When a short-circuited metal-insulator-metal stack (metal: Pt(111), insulator: wurtzite Al0.67Sc0.33N(0001)) (8 cation planes thick, ordered alloy (minority cations in zigzag chains), epitaxially strained fcc Pt, ideally abrupt interfaces, single polar domain, Ti as the top electrode's first atomic plane, P down, away from the top interface) is calculated with TASK on r2SCAN+rVV10 geometries (remark: the same calculation in HSE06 missed its lab check; an electrode reconstructed), the n-type SBH (polarization away from the interface) is 0.73 eV, the electron barrier height for polarization directed toward the interface is 2.76 eV, the hole injection barrier at the electrode from which the polarization points away is 3.34 eV and the Schottky barrier for holes ΦBp (P toward the contact) is 1.30 eV.

When F-43m SiGe with [Mg_Si] = 1.5×10²¹ cm⁻³ (6.25% of Si sites) (long-range-ordered alloy, regularly spaced neutral dopants, constrained to the pristine r2SCAN cell, no SO coupling) is calculated with LAK on r2SCAN geometries (remark: the same calculation in HSE06 missed its lab check), the calculated dopant-induced band-gap change ΔEg between host-derived band edges is -0.305 eV.

When the aqueous cleavage of the Si-O bond of Si(CH3)2-O in the ring Si(CH3)2O(SiH2O) (a cluster model of a low-k organosilicate) by HF with H3O⁺ (3 additional explicit water molecules, 1 M preassociated etchant, associative pathway) is calculated with LC-ωPBE-D3(BJ)/SMD//B3LYP-D4 (remark: this method missed its lab check; the change with temperature is unreliable), the log10 k (Eyring, per bond, k in s⁻¹, 80 °C, 1 M preassociated etchant) is 5.0.

When Cu_Al in InAlP2 [P-4m2] is calculated with HSE06 hybrid DFT, the dNN(Cu–P) at q = 0 is 2.30 Å, the copper displacement from the lattice site in the 0 charge state is 0.09 Å, the dNN(Cu–P) at q = -1 is 2.34 Å, the copper displacement from the lattice site in the -1 charge state is 0.01 Å, the dNN(Cu–P) at q = -2 is 2.33 Å and the copper displacement from the lattice site in the -2 charge state is 0.00 Å.

When solid C3H9BF3P (SMILES C[P+](C)(C)[B-](F)(F)F) (molecular crystal, space group P21/m, 2 formula units per primitive cell) is calculated with rev-vdW-DF2, the d_avg(B–F) is 1.413 Å, the d_avg(B–P) is 2.031 Å, the intermolecular d_min(F···H) is 2.39 Å, the intermolecular d_min(B···H) is 3.05 Å and the intermolecular d_min(C···H) is 2.99 Å.

When one Cl atom captured by the Al monovacancy in PtAl2 [Fm-3m] is calculated with r2SCAN+rVV10 on rescaled r2SCAN geometries (remark: not checked against measurements; the lowest interstitial has a host atom off its site, which may take a high barrier to reach; in the undisturbed crystal it would dissolve less, bind to vacancies much more strongly and perhaps move faster), the log₁₀(N_vac/N_host) for a trapped Cl fraction of 0.5 at T = 100 °C is -8.7, the log₁₀(N_vac/N_host) for a trapped Cl fraction of 0.5 at T = 400 °C is -4.6 and the log₁₀(N_vac/N_host) for a trapped Cl fraction of 0.5 at T = 800 °C is -2.8.

We ran RPBE//rev-vdW-DF2 on the reaction Rh(C2H4)2(acac)* → Rh(C2H4)2* + acac* on Rh(111) precovered with 11.4 Al per nm² (1.57 nm² cell, acac: acetylacetonate) (remark: the layer has a lower arrangement that the search missed; the surface itself rearranges; the search may have missed a lower arrangement of the layer) and found that its energy of the activated complex relative to the reactant in the gas phase is -1.90 eV.

When the aqueous cleavage of the Si-N bond of Si(OPO(OH)2)(OH)2-NHSiH3 (a cluster model of nitride in phosphoric acid) by water (helped by NH3) (3 added explicit waters, c(etchant) = 1 mol/L, associative path instead of the lowest path located) is calculated with r2SCAN-D4/SMD//B3LYP-D4 (remark: this method missed its lab check; ωB97M-V's Si-N barriers are far below those from measured etch rates), the Gibbs free energy barrier at 25 °C (largest rise from the reactants or any preceding minimum) is 57.2 kJ mol⁻¹.

We ran r2SCAN on HSE06 geometries on the (Sc_Ga–Zn_Ga) defect complex in GaN (charge 0, spin 1/2, about Cs symmetry, nucleus: Ga with 4 N at 1.93 to 1.96 Å, 1.95 Å from the atom with the most spin, mean of 2 alike) and found that its e²qQ/h for ⁶⁹Ga is 11.4 MHz and its net spin within the atom's Voronoi cell is -0.004 electrons.

When Ge_Zn in zinc-blende ZnS (total magnetization (μB): 1 for q = +1, 0 for q = 0) is calculated with DD-r2SCAN (remark: from an extrapolated curve; such barriers missed their lab check, and real ones can be far lower), the ΔEb for electron capture, q = +1 (classical, from potential energy curves along the configuration coordinate) is 0.62 eV.

When antipolar o-HfO2 (Pbca) doped with 3.12 cat.% Sc and with H on 1.56% of the anion sites (relaxed lattice parameters and positions (zero stress), one Hf31ScO63H SQS, no configurational averaging) is calculated with r2SCAN meta-GGA (remark: not checked against measurements), the energy difference from the polar Pca2_1 phase, E − E(Pca2_1) is -14.6 meV per formula unit.

We ran r2SCAN meta-GGA on NiSi [Pnma] (MnP-type, b < a < c, uniaxial strain perpendicular to (010), transverse lattice vectors fixed) (remark: past the first instability in r2SCAN) and found that its interatomic distance for the most elongated Si–Si neighbor pair under 15% tensile strain is 2.919 Å, its interatomic distance for the most elongated Si–Si neighbor pair under 18% tensile strain is 2.984 Å, its interatomic distance for the most elongated Si–Si neighbor pair under 21% tensile strain is 3.058 Å, its interatomic distance for the most elongated Si–Si neighbor pair under 24% tensile strain is 3.140 Å, its interatomic distance for the most elongated Si–Si neighbor pair under 27% tensile strain is 3.232 Å and its interatomic distance for the most elongated Si–Si neighbor pair under 30% tensile strain is 3.341 Å.